Crystal & System & Theory & Remark & Result \\
\hline
amorphous In-Ga-Zn oxide (In:Ga:Zn = 1:3:2) & O atom (bonded to 1 In, 1 Ga and 2 Zn at 1.91 to 2.16 Å), defect-free, quenched sample 8 & LAK on r2SCAN geometries & such values missed their lab check; a learned potential made the glass & ¹⁷O quadrupolar coupling constant C_Q 3.23 MHz \\
bixbyite In$_2$O$_3$ & $\mathrm{N_{O}}$-$\mathrm{Mg_{In}}$, charge +1, spin 1/2, on the In site with 6 O at a mean 2.19 Å, about C1 symmetry, nucleus: In with 5 O at 2.16 to 2.20 Å and 1 N at 2.27 Å, 2.27 Å from the atom with the most spin & DD-PBE0 on HSE06 geometries & the isotropic part lacks core polarization & isotropic hyperfine coupling constant a$_{iso}$ for ¹¹⁵In -111 MHz; axial component of the ¹¹⁵In hyperfine tensor, (A∥ − a$_{iso}$)/2 3.58 MHz \\